Computed values

With LDA, we obtain for Br_Se in orthorhombic ordered SnS₁.₅Se₀.₅ in Imm2 (site fraction 1/4) (remark: doubtful: it includes the strain energy of another functional's geometry) a substitution energy of -0.75 eV.
With r2SCAN, we obtain for Nb substituting for Mo in β-MoSi2 in P6222 (1 in 9) a substitution energy of -0.15 eV.
Calculations on Zn_Al in B2 AlNi (site fraction 1/16) with AM05 (remark: doubtful: it includes the strain energy of another functional's geometry) yield a substitution energy of 0.80 eV.
Calculations on Ga substituting for Ge in CdGeO3 in R-3c (1 in 8) with r2SCAN yield a substitution energy of 0.98 eV.